{"compound": "rhombohedral Ni₃IrSi₄", "space_group": "R3", "system": "neutral nickel vacancy defect (VNi), 32-atom simulation cell, with respect to the elemental phases", "method": "MACE-MPA-0 (machine-learned potential)", "formation energy [eV]": 1.1}
{"compound": "hexagonal CoNb", "space_group": "P6₃/mmc", "system": "neutral niobium vacancy defect (VNb) (6-fold site), 36-atom simulation cell, Nb-rich chemical potentials", "method": "r2SCAN meta-GGA", "formation energy [eV]": 2.8}